Compound, Symmetry, Theory, Remark, Result
NaHBrI, Pm, MVS, doubtful, harmonic mean of the directional hole effective masses 1.108 m₀
Mg5OSe4, I-4m2, r2SCAN+D3(BJ), -, harmonic mean of the directional hole effective masses 1.503 m₀
Al7As5Sb2, I-4m2, GGA-PBEsol, -, harmonic mean of the directional hole effective masses 0.232 m₀; G_Hill 35.71 GPa; E_Hill 90.75 GPa; elastic stiffness constant C11 121.2 GPa; elastic stiffness constant C12 27.63 GPa
yttrium indate, Cm, GGA-PBEsol, doubtful, harmonic mean of the directional hole effective masses 3.811 m₀
Rb4ZnSb2, R-3m, r2SCAN+SOC, -, harmonic mean of the directional hole effective masses 2.119 m₀
Li6TePo2, Immm, r²SCAN, -, harmonic mean of the directional hole effective masses 0.428 m₀; maximum zone-centre phonon frequency ω_max of the modelled cell 349.1 cm⁻¹
InGa3Al2N6, C222, r²SCAN, -, harmonic mean of the directional hole effective masses 0.475 m₀
HfSrP2O8, P-3, GGA-PBEsol, -, harmonic mean of the directional hole effective masses 2.083 m₀; G_Hill 40.36 GPa; E_Hill 98.06 GPa; elastic stiffness constant C11 117.6 GPa; elastic stiffness constant C12 23.59 GPa
Ga8P3As4Sb, Pm, GGA-PBEsol, doubtful: the gap is so narrow that the bands may be inverted, harmonic mean of the directional hole effective masses 0.111 m₀
HgPbZn3S3Te2, Cm, GGA-PBEsol, -, harmonic mean of the directional hole effective masses 0.325 m₀
CdLi2GeSe2Te2, C2, DFT-LDA, -, harmonic mean of the directional hole effective masses 0.453 m₀
Bi2Mg2RbCs, P4mm, r²SCAN, -, harmonic mean of the directional hole effective masses 0.436 m₀
InB4PSb3As, P1, GGA-PBEsol, -, harmonic mean of the directional hole effective masses 0.220 m₀; G_Hill 73.16 GPa; E_Hill 176.2 GPa; maximum zone-centre phonon frequency ω_max of the modelled cell 654.9 cm⁻¹; ΔE_mix vs. I-4 InB4PSb4 and I-4 InB4PAs4 15.55 meV per atom; Poisson's ratio (Voigt–Reuss–Hill average) 0.204
Mg2CdZnSe2S2, Amm2, AM05, -, harmonic mean of the directional hole effective masses 0.455 m₀; ΔE_mix vs. Amm2 Mg2CdZnSe4 and Amm2 Mg2CdZnS4 7.821 meV per atom
KNa2MgH5, Immm, r2SCAN+D4, -, harmonic mean of the directional hole effective masses 1.060 m₀
IrHfLiSi, F-43m, DFT-LDA, -, harmonic mean of the directional hole effective masses 0.653 m₀; G_Hill 87.23 GPa; E_Hill 226.6 GPa; elastic stiffness constant C11 262.8 GPa; elastic stiffness constant C12 150.2 GPa
CdZrGeO5, C2/c, GGA-PBEsol, -, harmonic mean of the directional hole effective masses 2.816 m₀
SnSi2Ge2O9, C2, HISS, doubtful, harmonic mean of the directional hole effective masses 3.235 m₀
Ba4PoTe3, Pm-3m, GGA-PBEsol, -, harmonic mean of the directional hole effective masses 0.338 m₀; G_Hill 17.37 GPa; E_Hill 43.96 GPa; maximum zone-centre phonon frequency ω_max of the modelled cell 99.81 cm⁻¹; ΔE_mix vs. Fm-3m BaPo and Fm-3m BaTe 3.108 meV per atom; Poisson's ratio (Voigt–Reuss–Hill average) 0.265
Ta2AlLaO8, P2/m, GGA-PBEsol, -, harmonic mean of the directional hole effective masses 2.293 m₀; G_Hill 71.47 GPa; E_Hill 189.1 GPa; Poisson's ratio (Voigt–Reuss–Hill average) 0.323; vL (polycrystal) 6.069 km/s
ZnAg2O2, Ibam, GGA-PBEsol, doubtful, harmonic mean of the directional hole effective masses 0.720 m₀
MgMoO4, C2/c, MS1, doubtful, harmonic mean of the directional hole effective masses 1.469 m₀
GaInP2O8, C2, r2SCAN+rVV10, doubtful, harmonic mean of the directional hole effective masses 3.400 m₀
ZnCdI3Br, P1, DFT-LDA, doubtful, harmonic mean of the directional hole effective masses 0.684 m₀
LiAuO2, Cmcm, r²SCAN, doubtful, harmonic mean of the directional hole effective masses 1.909 m₀
SnHf2GeO8, Cmmm, r²SCAN, -, harmonic mean of the directional hole effective masses 1.798 m₀
Pb2TlKCl6, R3, r²SCAN, -, harmonic mean of the directional hole effective masses 0.544 m₀
CuAgZnGeS4, I-4, GGA-PBEsol, -, harmonic mean of the directional hole effective masses 0.205 m₀; G_Hill 27.51 GPa; E_Hill 73.84 GPa; elastic stiffness constant C11 99.65 GPa; elastic stiffness constant C12 65.74 GPa
IrNaRb2Cl6, I4/m, GGA-PBEsol, doubtful, harmonic mean of the directional hole effective masses 2.382 m₀
BiTaO5, P4/n, r²SCAN, -, harmonic mean of the directional hole effective masses 1.883 m₀
GaAuZr, F-43m, WC, doubtful, harmonic mean of the directional hole effective masses 0.273 m₀
InNaRb2Br4, P2/m, r²SCAN, doubtful, harmonic mean of the directional hole effective masses 1.416 m₀